First-principles data

Task: estimate the PET-MAD-S 1.6 (machine-learned potential) result for a (100)-oriented surface of Sn₂PbTe₃ in Immm (11.2 Å slab).
Answer: surface energy per unit area 0.40 J/m2